DFT results

rev-vdW-DF2 run on tetragonal Cu1 O1 (P4/nmm), constrained to the SnO lattice finished: mean NN distance = 1.944 Å, avg. NN distance at the Cu site (4 neighbors) = 1.944 Å
rVV10 run on orthorhombic B3 Ga1 N2 P2 (Pmm2) finished: a = 3.075 Å, b lattice parameter = 6.805 Å, c-axis length = 5.374 Å, D_calc = 2.837 g/cc, mean NN distance = 1.621 Å